Crystal	Space group	Case	Theory	Remark	Result
Ta3Mo13	Pm-3m	-	HSE	-	ΔH_f -0.10 eV per atom
Ir4Co	-	film with its surfaces parallel to the (0001) planes, slab thickness ca. 11 Å, Miller indices {111} in the underlying cubic lattice, Pt substitution at the outermost Ir positions	GGA-PBEsol	-	net spin moment 0.27 μB per atom
monoclinic Hf3TaS2Se6	P2/m	-	DFT-LDA	-	D(E) averaged from about 0.4 eV below to about 0.4 eV above E_F 0.315 states/eV per atom
tetragonal Ti4Nb4Ir	I4/mmm	-	DFT-LDA	-	D(E) averaged from about 0.2 eV below to about 0.2 eV above E_F 1.479 states/eV per atom
monoclinic MgCu5	C2/m	-	PET-MAD-S 1.6 (machine-learned potential)	-	ΔH_f -0.02 eV per atom
YSc2RhAl3Si2	Amm2	neutral Al-on-Y antisite, 36-atom cell, from the pure elements	HSE	doubtful: it includes the strain energy of another functional's geometry	ΔE_f 2.51 eV
tetragonal Al2SnTe	I-42d	neutral Al_Te, supercell size: 32 atoms	DD-r2SCANH	-	calculated largest E_g near the Fermi energy 0.671 eV; calculated occupied-unoccupied gap 0.000 eV; net magnetic moment of the simulation cell (spin only) 0.999 μ_B; maximum site-projected spin moment 0.067 μ_B
(001) tetragonal Mn2Pd3 surface	I4/mmm	slab thickness = 15.5 Å	DFT-LDA	not the ground state	calculated band gap E_g 0.00 eV
Fe5Pt2Ni	Pbam	neutral Fe vacancy (site 3 of 3), 32-atom cell, from the pure elements	r²SCAN	-	ΔE_f 1.59 eV
TiAuAl	-	film with its surfaces parallel to the (11-20) planes, thickness: approx. 11 Å	HSE	-	calculated band gap E_g 0.00 eV
GaBi2	I4/mmm	(100) surface, 9.3 Å film	DFT-LDA	-	calculated band gap E_g 0.00 eV
(010) monoclinic RbLiCd3O4 surface	Cm	slab thickness = 5.5 Å	GGA-PBEsol	-	γ_surf 0.78 J m-2
tetragonal Sr2Rh3AgSb4	P-4m2	neutral V_Sr, supercell size: 30 atoms, reference: pure elements	r²SCAN	-	ΔE_f 3.80 eV
orthorhombic Cs2AgNbSe4	Fddd	Sn_Nb, site fraction 1/4	r²SCAN	-	net magnetic moment of the simulation cell (spin only) 1 μ_B; maximum site-projected spin moment 0.099 μ_B
monoclinic lithium orthoantimonate	P2/c	S_O (6-fold site), with 6.25% sulfur	HSE	-	calculated largest E_g near the Fermi energy 3.544 eV; calculated occupied-unoccupied gap 3.544 eV
InAl3N3P	P3m1	As substituting for P, 1 in 4	GGA-PBEsol	-	D(E) averaged from about 0.4 eV below to about 0.4 eV above E_F 0.089 states/eV per atom